First-principles data

- am-InGaZnO$_4$, O atom (bonded to 2 In and 1 Zn; 3.21 Å from the defect) at an O vacancy (charge 0; the missing O was bonded to 1 In, 1 Ga and 1 Zn; nearest metals In at 1.8 Å, Zn at 1.9 Å, Ga at 2.3 Å, In at 2.9 Å and In at 3.5 Å): LAK on r2SCAN geometries (remark: such values missed their lab check; a learned potential made the glass) ¹⁷O quadrupole coupling constant (C_Q) 4.38 MHz